Simulation summary

Crystal  Symmetry  Functional  Density of states at the Fermi level [per eV per atom]
LaRu2SiAs  I4mm  r2SCAN meta-GGA  0.45
cubic Al₂IrV  #225  r2SCAN meta-GGA  0.36
rhombohedral Zn₆Au₈Ag  #148  r2SCAN meta-GGA  0.27
orthorhombic GaCuAu₂  #38  r2SCAN meta-GGA  0.26